theta-Al2O3, defect pair of a hydrogen interstitial and a hydrogen interstitial, charge +1, spin 1/2, about C1 symmetry, nucleus: H with 1 O at 0.97 Å, part of the defect, 2.94 Å from the atom with the most spin / PBEsol on HSE06 geometries (remark: this charge is never the stable one) / ¹H isotropic hyperfine coupling constant: 0.04 MHz / ¹H anisotropic hyperfine constant b (A∥ = a + 2b): 2.10 MHz / net spin within the atom's Voronoi cell: -0.001 electrons
bixbyite Y2O3, defect pair of a native oxygen interstitial and a hydrogen interstitial, charge 0, spin 1/2, about C1 symmetry, nucleus: H with 1 O at 0.98 Å and 3 Y at 2.38 to 2.70 Å, part of the defect, 4.68 Å from the atom with the most spin / r²SCAN on HSE06 geometries (remark: this charge is never the stable one) / ¹H isotropic hyperfine coupling constant: 0.00 MHz / ¹H anisotropic hyperfine constant b (A∥ = a + 2b): 0.61 MHz / net spin within the atom's Voronoi cell: 0.000 electrons
InP, defect pair of a hydrogen interstitial and substitutional nitrogen on the phosphorus site, charge 0, spin 1/2, about C3v symmetry, nucleus: H with 1 N at 1.03 Å, part of the defect, 2.32 Å from the atom with the most spin / PBEsol on HSE06 geometries / ¹H isotropic hyperfine coupling constant: -10.9 MHz / ¹H anisotropic hyperfine constant b (A∥ = a + 2b): 15.2 MHz / net spin within the atom's Voronoi cell: 0.180 electrons
HfSiO4 (space group No. 141), defect pair of a hydrogen interstitial and a silicon antisite on the hafnium site, charge +2, spin 1/2, about C1 symmetry, nucleus: H with 1 O at 0.98 Å, part of the defect, 2.79 Å from the atom with the most spin / r²SCAN on HSE06 geometries / ¹H isotropic hyperfine coupling constant: 0.05 MHz / ¹H anisotropic hyperfine constant b (A∥ = a + 2b): 2.39 MHz / net spin within the atom's Voronoi cell: -0.001 electrons
monoclinic HfO2 (space group P21/c), In on Hf's site next to interstitial H, charge -1, spin 1/2, about C1 symmetry, nucleus: H with 1 O at 0.98 Å and 1 Hf at 2.38 Å, part of the defect, 2.38 Å from the atom with the most spin / r²SCAN on HSE06 geometries (remark: this charge is never the stable one) / ¹H isotropic hyperfine coupling constant: 8.02 MHz / ¹H anisotropic hyperfine constant b (A∥ = a + 2b): 1.84 MHz / net spin within the atom's Voronoi cell: 0.011 electrons